Calculated properties

When the interface of CdMgTe (Cd fraction 0.3125) with InAlSb (In fraction 0.8125), (110) orientation, at the in-plane lattice constant of Cd<sub>0.3125</sub>Mg<sub>0.6875</sub>Te is calculated with HSE06 + spin-orbit coupling, the band offset VBM(Cd<sub>0.3125</sub>Mg<sub>0.6875</sub>Te) − VBM(In<sub>0.8125</sub>Al<sub>0.1875</sub>Sb) is -1.19 eV, the calculated E<sub>g</sub>(Cd<sub>0.3125</sub>Mg<sub>0.6875</sub>Te) is 2.36 eV and the calculated E<sub>g</sub>(In<sub>0.8125</sub>Al<sub>0.1875</sub>Sb) is 0.382 eV.

When the interface of BaTiO<sub>3</sub> with LaScO<sub>3</sub>, (001) orientation, at the in-plane lattice constant of BaSn<sub>0.5</sub>Ge<sub>0.5</sub>O<sub>3</sub> is calculated with a dielectric-dependent hybrid + spin-orbit coupling, the band offset VBM(BaTiO<sub>3</sub>) − VBM(LaScO<sub>3</sub>) is 0.269 eV, the calculated E<sub>g</sub>(BaTiO<sub>3</sub>) is 3.14 eV and the calculated E<sub>g</sub>(LaScO<sub>3</sub>) is 6.18 eV.

When the interface of β-Al<sub>0.75</sub>In<sub>0.25</sub>GaO<sub>3</sub> with β-(Al<sub>0.25</sub>Ga<sub>0.75</sub>)<sub>2</sub>O<sub>3</sub>, (001) orientation, at the in-plane lattice constant of β-Ga<sub>2</sub>O<sub>3</sub> is calculated with a dielectric-dependent hybrid + spin-orbit coupling (remark: this method failed a lab check: barrier for holes), the band offset VBM(β-Al0.75In0.25GaO3) − VBM(β-(Al0.25Ga0.75)2O3) is -0.0538 eV.

We ran a dielectric-dependent hybrid + spin-orbit coupling on the interface of β-Al<sub>0.5</sub>In<sub>0.25</sub>Ga<sub>1.25</sub>O<sub>3</sub> with β-Al<sub>0.5</sub>In<sub>0.5</sub>GaO<sub>3</sub>, (010) orientation, at the in-plane lattice constant of β-Ga<sub>2</sub>O<sub>3</sub> (remark: this method failed a lab check: barrier for holes) and found that its band offset VBM(β-Al<sub>0.5</sub>In<sub>0.25</sub>Ga<sub>1.25</sub>O<sub>3</sub>) − VBM(β-Al<sub>0.5</sub>In<sub>0.5</sub>GaO<sub>3</sub>) is -0.134 eV.

We ran a dielectric-dependent hybrid + spin-orbit coupling on the interface of Ba<sub>0.5</sub>Pb<sub>0.5</sub>SnO<sub>3</sub> with Ca<sub>0.5</sub>Pb<sub>0.5</sub>SnO<sub>3</sub>, (001) orientation, at the in-plane lattice constant of Ba<sub>0.5</sub>Ca<sub>0.5</sub>SnO<sub>3</sub> and found that its band offset VBM(Ba<sub>0.5</sub>Pb<sub>0.5</sub>SnO<sub>3</sub>) − VBM(Ca<sub>0.5</sub>Pb<sub>0.5</sub>SnO<sub>3</sub>) is -0.696 eV, its calculated E<sub>g</sub>(Ba<sub>0.5</sub>Pb<sub>0.5</sub>SnO<sub>3</sub>) is 3.12 eV and its calculated E<sub>g</sub>(Ca<sub>0.5</sub>Pb<sub>0.5</sub>SnO<sub>3</sub>) is 3.28 eV.

When the interface of ZnSSe (Se fraction 0.875) with GaPSb (Sb fraction 0.375), (110) orientation, at the in-plane lattice constant of ZnSe is calculated with HSE06 + spin-orbit coupling, the band offset VBM(ZnS<sub>0.125</sub>Se<sub>0.875</sub>) − VBM(GaP<sub>0.625</sub>Sb<sub>0.375</sub>) is -1.23 eV and the calculated E<sub>g</sub>(ZnS<sub>0.125</sub>Se<sub>0.875</sub>) is 2.34 eV.

When the interface of β-(Al0.375Ga0.625)2O3 with β-Al0.5In0.25Ga1.25O3, (−201) orientation, at the in-plane lattice constant of β-(Al0.375Ga0.625)2O3 is calculated with a dielectric-dependent hybrid + spin-orbit coupling (remark: this method failed a lab check: barrier for holes), the band offset VBM(β-(Al0.375Ga0.625)2O3) − VBM(β-Al0.5In0.25Ga1.25O3) is -0.300 eV.

We ran a dielectric-dependent hybrid + spin-orbit coupling on the interface of SrZr<sub>0.75</sub>Sn<sub>0.25</sub>O<sub>3</sub> with Ba<sub>0.5</sub>Sr<sub>0.5</sub>HfO<sub>3</sub>, (001) orientation, at the in-plane lattice constant of LaInO<sub>3</sub> and found that its band offset VBM(SrZr<sub>0.75</sub>Sn<sub>0.25</sub>O<sub>3</sub>) − VBM(Ba<sub>0.5</sub>Sr<sub>0.5</sub>HfO<sub>3</sub>) is -0.0895 eV, its calculated E<sub>g</sub>(SrZr<sub>0.75</sub>Sn<sub>0.25</sub>O<sub>3</sub>) is 6.15 eV and its calculated E<sub>g</sub>(Ba<sub>0.5</sub>Sr<sub>0.5</sub>HfO<sub>3</sub>) is 6.00 eV.

When GaN/AlN on Al0.5Ga0.5N(0001) is calculated with HSE06 + spin-orbit coupling (remark: this method failed a lab check: barrier for holes), the band offset VBM(GaN) − VBM(AlN) is 0.682 eV. When the interface of AlN with GaN is measured, the valence band offset is 0.7 eV (in size, (0001) face).

We ran HSE06 + spin-orbit coupling on the interface of InP with Hg<sub>0.25</sub>Cd<sub>0.1875</sub>Mg<sub>0.5625</sub>S, (110) orientation, at the in-plane lattice constant of InP and found that its band offset VBM(InP) − VBM(Hg<sub>0.25</sub>Cd<sub>0.1875</sub>Mg<sub>0.5625</sub>S) is 1.13 eV, its calculated E<sub>g</sub>(InP) is 1.38 eV and its calculated E<sub>g</sub>(Hg<sub>0.25</sub>Cd<sub>0.1875</sub>Mg<sub>0.5625</sub>S) is 2.39 eV.

When the interface of NaTaO<sub>3</sub> with KTaO<sub>3</sub>, (001) orientation, at the in-plane lattice constant of SrTiO<sub>3</sub> is calculated with a dielectric-dependent hybrid + spin-orbit coupling, the band offset VBM(NaTaO<sub>3</sub>) − VBM(KTaO<sub>3</sub>) is -0.120 eV, the calculated E<sub>g</sub>(NaTaO<sub>3</sub>) is 4.45 eV and the calculated E<sub>g</sub>(KTaO<sub>3</sub>) is 3.85 eV.

When the interface of Ba<sub>0.5</sub>Ca<sub>0.5</sub>ZrO<sub>3</sub> with Ba<sub>0.5</sub>Sr<sub>0.5</sub>Zr<sub>0.75</sub>Sn<sub>0.25</sub>O<sub>3</sub>, (001) orientation, at the in-plane lattice constant of La<sub>0.5</sub>Bi<sub>0.5</sub>In<sub>0.5</sub>Y<sub>0.5</sub>O<sub>3</sub> is calculated with a dielectric-dependent hybrid + spin-orbit coupling, the band offset VBM(Ba<sub>0.5</sub>Ca<sub>0.5</sub>ZrO<sub>3</sub>) − VBM(Ba<sub>0.5</sub>Sr<sub>0.5</sub>Zr<sub>0.75</sub>Sn<sub>0.25</sub>O<sub>3</sub>) is 0.0167 eV, the calculated E<sub>g</sub>(Ba<sub>0.5</sub>Ca<sub>0.5</sub>ZrO<sub>3</sub>) is 5.54 eV and the calculated E<sub>g</sub>(Ba<sub>0.5</sub>Sr<sub>0.5</sub>Zr<sub>0.75</sub>Sn<sub>0.25</sub>O<sub>3</sub>) is 5.81 eV.

When Cd0.3125Mg0.6875S/Al0.4375Ga0.5625As on Ge(110) is calculated with HSE06 + spin-orbit coupling, the band offset VBM(Cd<sub>0.3125</sub>Mg<sub>0.6875</sub>S) − VBM(Al<sub>0.4375</sub>Ga<sub>0.5625</sub>As) is -1.98 eV, the calculated E<sub>g</sub>(Cd<sub>0.3125</sub>Mg<sub>0.6875</sub>S) is 3.52 eV and the calculated E<sub>g</sub>(Al<sub>0.4375</sub>Ga<sub>0.5625</sub>As) is 1.92 eV.

We ran HSE06 + spin-orbit coupling on GaP0.125Sb0.875/Cd0.625Mg0.375Se on GaSb(110) and found that its band offset VBM(GaP<sub>0.125</sub>Sb<sub>0.875</sub>) − VBM(Cd<sub>0.625</sub>Mg<sub>0.375</sub>Se) is 1.79 eV, its calculated E<sub>g</sub>(GaP<sub>0.125</sub>Sb<sub>0.875</sub>) is 0.420 eV and its calculated E<sub>g</sub>(Cd<sub>0.625</sub>Mg<sub>0.375</sub>Se) is 2.01 eV.

When the interface of In<sub>0.625</sub>Ga<sub>0.375</sub>P<sub>0.625</sub>Sb<sub>0.375</sub> with CdMgS (Cd fraction 0.8125), (110) orientation, at the in-plane lattice constant of AlAs<sub>0.5625</sub>Sb<sub>0.4375</sub> is calculated with HSE06 + spin-orbit coupling, the band offset VBM(In<sub>0.625</sub>Ga<sub>0.375</sub>P<sub>0.625</sub>Sb<sub>0.375</sub>) − VBM(Cd<sub>0.8125</sub>Mg<sub>0.1875</sub>S) is 1.73 eV, the calculated E<sub>g</sub>(In<sub>0.625</sub>Ga<sub>0.375</sub>P<sub>0.625</sub>Sb<sub>0.375</sub>) is 0.895 eV and the calculated E<sub>g</sub>(Cd<sub>0.8125</sub>Mg<sub>0.1875</sub>S) is 2.40 eV.

We ran HSE06 + spin-orbit coupling on the interface of AlPSb (Sb fraction 0.125) with HgMgS (Hg fraction 0.125), (110) orientation, at the in-plane lattice constant of Ge and found that its band offset VBM(AlP<sub>0.875</sub>Sb<sub>0.125</sub>) − VBM(Hg<sub>0.125</sub>Mg<sub>0.875</sub>S) is 1.80 eV, its calculated E<sub>g</sub>(AlP<sub>0.875</sub>Sb<sub>0.125</sub>) is 1.68 eV and its calculated E<sub>g</sub>(Hg<sub>0.125</sub>Mg<sub>0.875</sub>S) is 3.42 eV.

We ran HSE06 + spin-orbit coupling on the interface of ZnSSe (Se fraction 0.6875) with InGaP (In fraction 0.625), (110) orientation, at the in-plane lattice constant of Ge and found that its band offset VBM(ZnS<sub>0.3125</sub>Se<sub>0.6875</sub>) − VBM(In<sub>0.625</sub>Ga<sub>0.375</sub>P) is -0.633 eV, its calculated E<sub>g</sub>(ZnS<sub>0.3125</sub>Se<sub>0.6875</sub>) is 2.38 eV and its calculated E<sub>g</sub>(In<sub>0.625</sub>Ga<sub>0.375</sub>P) is 1.76 eV.

When the interface of InGaN (In fraction 0.1875) with AlGaN (Al fraction 0.375), (0001) orientation, at the in-plane lattice constant of GaN is calculated with HSE06 + spin-orbit coupling (remark: this method failed a lab check: barrier for holes), the band offset VBM(In<sub>0.1875</sub>Ga<sub>0.8125</sub>N) − VBM(Al<sub>0.375</sub>Ga<sub>0.625</sub>N) is 0.550 eV.

When the interface of AlGaAs (Al fraction 0.4375) with SiGe (Ge fraction 0.875), (110) orientation, at the in-plane lattice constant of GaAs is calculated with HSE06 + spin-orbit coupling, the band offset VBM(Al<sub>0.4375</sub>Ga<sub>0.5625</sub>As) − VBM(Si<sub>0.125</sub>Ge<sub>0.875</sub>) is -0.796 eV, the calculated E<sub>g</sub>(Al<sub>0.4375</sub>Ga<sub>0.5625</sub>As) is 1.92 eV and the calculated E<sub>g</sub>(Si<sub>0.125</sub>Ge<sub>0.875</sub>) is 0.764 eV.

We ran a dielectric-dependent hybrid + spin-orbit coupling on the interface of SrZr<sub>0.25</sub>Ti<sub>0.75</sub>O<sub>3</sub> with K<sub>0.5</sub>Ag<sub>0.5</sub>NbO<sub>3</sub>, (001) orientation, at the in-plane lattice constant of SrTiO<sub>3</sub> and found that its band offset VBM(SrZr<sub>0.25</sub>Ti<sub>0.75</sub>O<sub>3</sub>) − VBM(K<sub>0.5</sub>Ag<sub>0.5</sub>NbO<sub>3</sub>) is -0.543 eV, its calculated E<sub>g</sub>(SrZr<sub>0.25</sub>Ti<sub>0.75</sub>O<sub>3</sub>) is 3.74 eV and its calculated E<sub>g</sub>(K<sub>0.5</sub>Ag<sub>0.5</sub>NbO<sub>3</sub>) is 2.59 eV.

When the interface of Sr<sub>0.5</sub>Pb<sub>0.5</sub>SnO<sub>3</sub> with SrHfO<sub>3</sub>, (001) orientation, at the in-plane lattice constant of Sr<sub>0.5</sub>Pb<sub>0.5</sub>SnO<sub>3</sub> is calculated with a dielectric-dependent hybrid + spin-orbit coupling, the band offset VBM(Sr<sub>0.5</sub>Pb<sub>0.5</sub>SnO<sub>3</sub>) − VBM(SrHfO<sub>3</sub>) is 0.893 eV, the calculated E<sub>g</sub>(Sr<sub>0.5</sub>Pb<sub>0.5</sub>SnO<sub>3</sub>) is 3.29 eV and the calculated E<sub>g</sub>(SrHfO<sub>3</sub>) is 6.41 eV.

We ran HSE06 + spin-orbit coupling on the interface of GaAsP (P fraction 0.3125) with Hg<sub>0.1875</sub>Zn<sub>0.1875</sub>Mg<sub>0.625</sub>S, (110) orientation, at the in-plane lattice constant of GaAs and found that its band offset VBM(GaAs<sub>0.6875</sub>P<sub>0.3125</sub>) − VBM(Hg<sub>0.1875</sub>Zn<sub>0.1875</sub>Mg<sub>0.625</sub>S) is 1.80 eV, its calculated E<sub>g</sub>(GaAs<sub>0.6875</sub>P<sub>0.3125</sub>) is 1.50 eV and its calculated E<sub>g</sub>(Hg<sub>0.1875</sub>Zn<sub>0.1875</sub>Mg<sub>0.625</sub>S) is 3.06 eV.

We ran a dielectric-dependent hybrid + spin-orbit coupling on the interface of β-(Al<sub>0.375</sub>Ga<sub>0.625</sub>)<sub>2</sub>O<sub>3</sub> with β-AlGaO<sub>3</sub>, (001) orientation, at the in-plane lattice constant of β-Al<sub>1.5</sub>Ga<sub>0.5</sub>O<sub>3</sub> (remark: this method failed a lab check: barrier for holes) and found that its band offset VBM(β-(Al0.375Ga0.625)2O3) − VBM(β-AlGaO3) is 0.0733 eV.

We ran HSE06 + spin-orbit coupling on the interface of GaAs with MgS, (110) orientation, at the in-plane lattice constant of GaAs and found that its band offset VBM(GaAs) − VBM(MgS) is 2.69 eV, its calculated E<sub>g</sub>(GaAs) is 1.30 eV and its calculated E<sub>g</sub>(MgS) is 4.53 eV.